HF + Si(OH)(SiH3)2(SnH3) reaction yielding SiF(OH)(SiH3)(SnH3) + SiH4 in water, undissociated molecules at 1 mol/L in pure water, no explicit solvent | DLPNO-CCSD(T)/CBS//B3LYP-D4 plus ωB97M-V/SMD solvation (remark: checked against only a few measurements; the continuum hydrates HF too weakly) | Gibbs free energy of reaction at 25 °C -123.6 kJ/mol
H2O2 + Al(OH)2(SbH2)(H2O) reaction yielding H2O + Al(OH)2(OSbH2)(H2O) in water, undissociated molecules at 1 mol/L in pure water, no explicit solvent | DLPNO-CCSD(T)/CBS//B3LYP-D4 plus ωB97M-V/SMD solvation (remark: checked against only a few measurements) | Gibbs free energy of reaction at 25 °C -439.8 kJ/mol
aqueous reaction CH3C(O)OOH + H14OSi9 (SMILES O[Si]12[SiH2][SiH]3[SiH2][SiH]([SiH2][SiH]1[SiH2]3)[SiH2]2) → CH3COOH + H14O2Si9 (SMILES O[Si]12O[SiH]3[SiH2][SiH]([SiH2][SiH]([SiH2]3)[SiH2]1)[SiH2]2), undissociated molecules at 1 mol/L in pure water, no explicit solvent | DLPNO-CCSD(T)/CBS//B3LYP-D4 plus ωB97M-V/SMD solvation (remark: checked against only a few measurements) | Gibbs free energy of reaction at 25 °C -512.5 kJ/mol
H2O2 + InCl2(NH2)(H2O) reaction yielding InCl2(ONH2)(H2O) + H2O in water, undissociated molecules at 1 mol/L in pure water, no explicit solvent | PBE0-D3(BJ)/SMD//B3LYP-D4 (remark: checked against only a few measurements) | Gibbs free energy of reaction at 25 °C -70.2 kJ/mol
H2O2 + SiH3(GeH3) reaction yielding H2O + GeH2(OH)(SiH3) in water, undissociated molecules at 1 mol/L in pure water, no explicit solvent | ωB97M-V/SMD//B3LYP-D4 (remark: checked against only a few measurements) | Gibbs free energy of reaction at 25 °C -351.4 kJ/mol | electronic energy difference ΔE_el (products minus reactants) -367.7 kJ/mol
reaction in water with reactants CH3COOH and Si(OH)4 and products Si(OH)3(OC(O)(CH3)) and H2O, undissociated molecules at 1 mol/L in pure water, no explicit solvent | ωB97M-V/SMD//B3LYP-D4 (remark: checked against only a few measurements) | Gibbs free energy of reaction at 25 °C 23.3 kJ/mol | electronic energy difference ΔE_el (products minus reactants) 10.1 kJ/mol
the aqueous reaction HCl + SiF2(SiH3)2 → SiF2Cl(SiH3) + SiH4, undissociated molecules at 1 mol/L in pure water, no explicit solvent | ωB97M-V/SMD//B3LYP-D4 (remark: checked against only a few measurements) | Gibbs free energy of reaction at 25 °C -115.8 kJ/mol | electronic energy difference ΔE_el (products minus reactants) -114.2 kJ/mol
H2O2 + SiF2(OH)(SiH3) reaction yielding H2O + SiF2(OH)(OSiH3) in water, undissociated molecules at 1 mol/L in pure water, no explicit solvent | ωB97M-V/SMD//B3LYP-D4 (remark: checked against only a few measurements) | Gibbs free energy of reaction at 25 °C -538.1 kJ/mol | electronic energy difference ΔE_el (products minus reactants) -557.4 kJ/mol